First-principles data

formula; case; method; remark; result
4H-silicon carbide; interstitial H atom next to Be incorporated on the Si sublattice (H_i–Be_Si), 4H polytype, charge -1, nearly C3v symmetry, local vibrational mode: the highest of 4, mainly a stretch of C-H; HSE06 at r²SCAN's lattice; rough, as the stretch pulls hard on its neighbours; harmonic wavenumber 3355 cm-1
O-site N dopant in amorphous InGaZnO (In/Ga/Zn = 2/1/1); at an O site originally bonded to In at 2.10 Å, In at 2.17 Å, In at 2.19 Å, In at 2.38 Å, Fermi level at the conduction band minimum, against ½N2 and ½O2; HISS; "a learned potential made the glass; not checked against measurements, and a related check on crystals missed; one site in one model; includes a lasting rearrangement of the glass"; formation energy (charge +1) 6.28 eV
amorphous In-Ga-Zn-O (In:Ga:Zn = 5:1:3); "O atom (bonded to 3 In and 1 Zn; 3.78 Å from the defect) at an O vacancy holding one H (charge +1; as H on metal; the missing O was bonded to 3 In and 1 Zn; nearest metals Zn at 1.6 Å, In at 2.1 Å, In at 2.6 Å, Zn at 3.0 Å and In at 3.0 Å)"; r2SCAN meta-GGA; "not checked against measurements; a learned potential made the glass; without the cell's charged background, about 0.2 eV higher per unit of positive charge; with the core hole its sign may differ"; "initial-state O 1s binding-energy shift (relative to its element's mean in the defect-free film) 0.46 eV; initial-state O 1s binding-energy shift (relative to the same atom without the defect) 0.04 eV"
wurtzite Al0.75Sc0.25N with Y on 8.33% of the cation sites; (0001) film at +3% biaxial strain, one quasi-random Al32Sc12Y4N48 cell, lowest unconstrained path found for polarization reversal in 48 formula units; r²SCAN+rVV10; not checked against measurements; switching barrier 45.4 meV per formula unit
a Ga dangling bond (backed by three N) near the interface of SiO2 on the polar faces of Al0.25Ga0.75N; 0.6 Å into the Al0.25Ga0.75N from interface 1, the metal face, (0001), of Al0.25Ga0.75N against SiO2, total charge 0, reaction: Ga• + H2 → Ga-H + H; r2SCAN meta-GGA; "one path at one site in one model; the H2 is bound to the site; the released atom ends up bonded, not free; not checked against measurements"; "energy of the initial state relative to the neutral dangling bond alone and H2 in the gas -0.28 eV; energy of the transition state relative to the neutral dangling bond alone and H2 in the gas 0.96 eV; energy of the final state relative to the neutral dangling bond alone and H2 in the gas -0.10 eV; reaction energy from separated reactants to separated products 1.29 eV"
non-polar orthorhombic (Pbcn) HfO2 with Co on 9.38% of the cation sites and compensating vacancies on 4.69% of the O sites; stress-free, one quasi-random Hf29Co3O61 cell; r2SCAN meta-GGA; not checked against measurements; energy relative to the polar Pca21 phase 80.3 meV per formula unit
amorphous In-Ga-Zn-O (In:Ga:Zn = 1:3:6); "Zn atom (bonded to 5 O; 3.36 Å from the defect) at an O vacancy holding one H (charge +1; as H on metal; the missing O was bonded to 1 In, 2 Ga and 1 Zn; nearest metals Ga at 1.8 Å, Zn at 1.9 Å, In at 2.6 Å, Ga at 2.9 Å and Ga at 3.3 Å)"; LAK on r²SCAN geometries; "such values missed their lab check; a learned potential made the glass; includes a lasting rearrangement of the glass"; quadrupole coupling C_Q of ⁶⁷Zn 14.0 MHz
short-circuited metal-insulator-metal stack (metal: Pt(110), insulator: wurtzite Al0.67Sc0.33N(0001)); 8 cation planes thick, ordered alloy with zigzag chains of the rarer cation, fcc Pt strained to fit the film, abrupt single-domain model; TASK on r²SCAN+rVV10 geometries; "not checked against measurements; the electrode is strained by up to 6.5%"; out-of-plane electric field in the film (negative if it opposes the polarization) -1.1 MV/cm